Calculated properties

* Pd in place of one Ru atom 2.3 Å below the Ru(10-11) surface: rev-vdW-DF2 vertical offset of Pd above the highest atoms of the clean substrate -2.31 Å, off-center displacement of Pd 0.04 Å, nearest Pd–Ru separation 2.60 Å, atoms-in-molecules (AIM) charge of palladium -0.22 e, max. host atom displacement 0.04 Å
* fluorinated anatase TiO2(101), with 5.2 terminal F and 5.2 bridging F per nm², after adsorbing 5.2 HF per nm², 1.16 nm² surface cell: r2SCAN+rVV10 (remark: a rebuilt layer, which a real surface needn't reach) change in vacuum level on surface modification, aligned to the potential in the slab interior -0.43 eV
* Si vacancy decorated with 2 H atoms near the interface of Si$_{4}$O$_{5}$N$_{2}$ on Si(001), distance from interface 1 into the Si: 1.0 Å: HSE06 (remark: one site in one model; shallow levels aren't counted; includes a wider rearrangement of the stack) defect charge stable across the Si bandgap 0.00 e
* clean Si(111)-(2×2) with adatoms, reaction In(CH3)3(g) → In(CH3)2* + CH3* (dissociative adsorption; In(CH3)2 goes to the Si rest atom and CH3 to the Si adatom) at an adatom and the nearest rest atom (bare Si and bare Si), 1.54 nm² surface cell: r2SCAN+rVV10 ZPE correction to the activation barrier, relative to the adsorbed state -0.01 eV, zero-point correction to E$_{TS}$, with the separated reactants as the zero of energy 0.00 eV, change in the pre-reaction adsorption energy on including ZPE 0.01 eV, zero-point vibrational energy (ZPVE) correction to the reaction energy of the product relative to the separated reactants 0.07 eV
* a shorted capacitor of polar (Pca21) Hf0.5Zr0.5O2 (111) between Rh(111) electrodes, 6 cation planes thick, ordered alloy, fcc Rh strained to fit the film, abrupt single-domain model, polarization counted from cubic fluorite, with 1/2 O removed and 1/2 F added for each outermost cation at its top interface, polarized toward the top interface: r2SCAN+rVV10 (remark: not checked against measurements) out-of-plane polarization at the film center normalized to the bulk value 100 %
* B on Si's site with added H near the interface of pseudomorphic Si0.75Ge0.25 on Si(001), 3.4 Å into the Si0.75Ge0.25 from interface 1: HSE06 (remark: one site in one model; not checked against measurements) H binding energy (positive if bound) relative to interstitial H 8.3 Å into Si$_{0.75}$Ge$_{0.25}$, Fermi level at the Si$_{0.75}$Ge$_{0.25}$ VBM 0.84 eV, binding energy (positive if bound) relative to interstitial H 8.3 Å into the Si$_{0.75}$Ge$_{0.25}$, Fermi level at mid-gap of Si$_{0.75}$Ge$_{0.25}$ 0.84 eV, H binding energy, interstitial reference 8.3 Å into the Si$_{0.75}$Ge$_{0.25}$ (positive = bound), n-type limit with E$_{F}$ at the Si$_{0.75}$Ge$_{0.25}$ CBM -0.06 eV
* fluorinated β-phase Ga$_{2}$O$_{3}$(010) with 11.6 F per square nanometre, ligand transfer F* + CH3COCl → Cl* + CH3COF, which hands Cl to a top Ga atom (originally bonded to 3 F and 2 O), 1.37 nm² surface cell: rev-vdW-DF2//r2SCAN+rVV10 (remark: not checked against measurements; the surface is metastable, as it has a lower form) energy of the most stable bound state found, relative to the separated reactants -1.30 eV
* the aqueous reaction HF + SiH2(NH2)(SiH3) → SiH2F(NH2) + SiH4, undissociated molecules at 1 mol/L in pure water, no explicit solvent: ωB97M-V/C-PCM//B3LYP-D4 (remark: checked against only a few measurements) reaction free energy at 25 °C -157.0 kJ mol⁻¹